Q: What does r²SCAN+rVV10//rev-vdW-DF2 give for an adlayer of atomic P on Al-terminated NiAl(100) (1.0 nm² cell) (remark: not checked against measurements; lies above a mixture of thinner and denser layers in rev-vdW-DF2)?
A: The mean formation energy per adsorbate (7.0 per nm², against PH3(g) and H2(g)) is -1.21 eV and the mean formation energy per adsorbate (8.0 per nm², against PH3(g) and H2(g)) is -1.04 eV.

Q: What does RPBE//rev-vdW-DF2 give for SiCl on Rh(100) (slab cell with a surface area of 1.16 nm²) (remark: a forced packing, past saturation)?
A: The mean formation energy per adsorbate (12.0 per nm², against SiH4(g), HCl(g) and H2(g)) is -1.50 eV and the mean formation energy per adsorbate (13.8 per nm², against SiH4(g), HCl(g) and H2(g)) is -0.74 eV.